DFT results

| Crystal | Case | Method | Remark | Result |
|---|---|---|---|---|
| Mo substituting for Sc at the Σ5 (310)[001] symmetric tilt grain boundary in L1_2-Al3Sc | solute swapped for a Sc atom 1.9 Å from the plane of the boundary, one per 1.06 nm² of boundary area | r2SCAN meta-GGA | not checked against measurements | segregation energy from a substitutional site in bulk Al3Sc (negative if bound) -0.55 eV |
| S_Sc at the Al3Sc(111)/α-quartz SiO2(0001) coincidence interface with O-terminated SiO2 | substitutional at the most loosely packed Sc site, 0.87 nm² per solute, 3:4 supercell matching, rotation 30°, in-plane strain in SiO2 of 1.7% and 1.7% | r2SCAN meta-GGA | not checked against measurements; an idealized interface, with no sites tried inside the SiO2; the partner has distorted; a lower structure may exist; the solute relaxes over 1 Å off that site | segregation energy from a substitutional site in bulk Al3Sc (negative if bound) -2.67 eV |
| Cu occupying Sc sites at the coincidence-lattice interface of Al3Sc(111) against Ti-terminated TiN(111) | solute coverage 1 atom per 0.87 nm², 1:4 coincidence cell, 0° rotation, TiN strained -3.4% and -3.4% | RPBE | not checked against measurements; an idealized interface, with no sites tried inside the TiN | segregation energy from a substitutional site in bulk Al3Sc (negative if bound) (most stable site) -1.04 eV |
| Cl-for-Sc substitution at the CSL interface of Al3Sc(111) and WC-type TaN(0001) (N-terminated) | solute coverage 1 atom per 0.87 nm², 1:4 coincidence cell, 0° rotation, TaN strained -1.6% and -1.6% | r2SCAN meta-GGA | not checked against measurements; an idealized interface, with no sites tried inside the TaN | segregation energy from a substitutional site in bulk Al3Sc (negative if bound) (most stable site) -1.20 eV |